Calculated properties

PET-MAD-S 1.6 (machine-learned potential) run on monoclinic Si8C7Ge (Pm) finished: energy of formation = -0.09 eV/atom
DFT-LDA run on θ-Al2Cu (101), 5.6 Å thin film (remark: doubtful: it includes the strain energy of another functional's geometry) finished: surface energy = 1.33 J/m2
DFT-LDA run on trigonal CoNi2 (0001) (P-3m1), 12.0 Å thin film (remark: doubtful: it includes the strain energy of another functional's geometry) finished: surface energy = 2.44 J/m2
GGA-PBE run on cubic CsRbSnBr6 (110) (F-43m), 11.8 Å thin film finished: ionization energy = 6.60 eV
GGA-PBEsol run on Ti2SiGe (C2/m) finished: energy of formation = -0.58 eV/atom
PBE+D3(BJ) run on TaWS3Te (P3m1), neutral Te vacancy, 24-atom cell finished: density of states within about 0.4 eV of the Fermi level = 0.414 states/eV per atom
PBE+D3 run on orthorhombic Te6O11Br2 (Cmcm), S on the Br site, substitution level 1/4 finished: net spin moment of the cell = 1 μB, largest spin moment on one atom = 0.771 μB
PBE+D3(BJ) run on monoclinic gallium telluride (C2/m), 2D sheet, 3 layers thick finished: cleavage energy = 0.33 J/m2